Crystal  Space group  Theory  Result
SrSn  Cmcm, No. 63  r²SCAN  imaginary part of the interband dielectric function at 0.5 eV 6.5; imaginary part of the interband dielectric function at 0.75 eV 7.5; imaginary part of the interband dielectric function at 1 eV 5.1; imaginary part of the interband dielectric function at 1.25 eV 3.4; imaginary part of the interband dielectric function at 1.5 eV 5.9; imaginary part of the interband dielectric function at 2 eV 18
Sc4Zn3Al  R-3m  r²SCAN  ε′(633 nm) 0.18; ε2 at 633 nm 22